{"compound": "the reaction 3 Ir(CH2CHCH2)3(g) + 10 SiH2I2(g) → Ir3Si5(s) + 5 SiI4(g) + 9 CH3CHCH2(g) + 11/2 H2(g)", "method": "ωB97M(2) with measured sublimation enthalpies and rev-vdW-DF2's formation energy of the solid", "remark": "the same calculation in ωB97M-V missed its lab check", "enthalpy change of the reaction at 298 K [eV]": -9.36}
{"compound": "reaction TaCp(CO)4(g) + Si2Cl6(g) + 11/2 H2(g) → TaSi2(s) + 5/2 C2H4(g) + 4 CO(g) + 6 HCl(g)", "method": "ωB97M(2) with measured sublimation enthalpies and rev-vdW-DF2's formation energy of the solid", "remark": "the same calculation in ωB97M-V missed its lab check", "enthalpy change of the reaction at 298 K [eV]": 5.75}
{"compound": "reaction Ru(EtCp)2(g) + 5 H2(g) → Ru(s) + 7 C2H4(g)", "method": "ωB97M-V with measured sublimation enthalpies", "remark": "this method missed its lab check", "enthalpy change of the reaction at 298 K [eV]": 2.38}
{"compound": "reaction Rh(MeCp)(chd)(g) → Rh(s) + chd(g) + cyclo[C(CH2)CHCHCHCH](g) + 1/2 H2(g)", "system": "chd: 1,3-cyclohexadiene", "method": "ωB97M(2) with measured sublimation enthalpies", "remark": "the same calculation in ωB97M-V missed its lab check", "enthalpy change of the reaction at 298 K [eV]": 1.64}